DFT results

Calculations on Ag2AuSr (space group R3m, rhombohedral) with PET-OMat-S (machine-learned potential) yield an E_form of -0.37 eV atom⁻¹.

With LDA, we obtain for ordered Al0.125In0.125Ga0.75As0.25Sb0.75 (space group Cm, monoclinic) (remark: doubtful: it includes the strain energy of another functional's geometry) an E_form of -0.13 eV atom⁻¹.

Calculations on Sc3RhGaAl2Sn2 (space group Amm2) with N12 (remark: doubtful: it includes the strain energy of another functional's geometry) yield an E_form of -0.75 eV atom⁻¹.

With PET-OMat-S (machine-learned potential), we obtain for CuNi5 (space group P-6m2, hexagonal) an E_form of 0.03 eV atom⁻¹.

Calculations on InCuAgMg (space group F-43m, cubic) with PET-OMat-S (machine-learned potential) yield an E_form of -0.09 eV atom⁻¹.

Calculations on AuCsSe2S (space group C2/c, monoclinic) with r²SCAN yield an E_form of -0.57 eV atom⁻¹.

Calculations on Al3Au2NiZrSc2 (space group Amm2, orthorhombic) with GGA-PBEsol yield an E_form of -0.75 eV atom⁻¹.

Calculations on Sc4Te4Se (space group C2/m, monoclinic) with GGA-PBEsol yield an E_form of -1.35 eV atom⁻¹.

Calculations on Al2Pd7Sr3 (space group R-3m, rhombohedral) with LDA (remark: doubtful: it includes the strain energy of another functional's geometry) yield an E_form of -0.76 eV atom⁻¹.

With HSE06, we obtain for Ni15CoFe4 (space group P4/mmm, tetragonal) an E_form of -0.23 eV atom⁻¹.

Calculations on ordered Hf0.5Zr1.5TiNi (space group I4mm, tetragonal) with GGA-PBEsol yield an E_form of -0.19 eV atom⁻¹.

Calculations on HfZr2Se2Te4 (space group Cm) with HSE06+D3(BJ) (remark: doubtful: it includes the strain energy of another functional's geometry) yield an E_form of -1.17 eV atom⁻¹.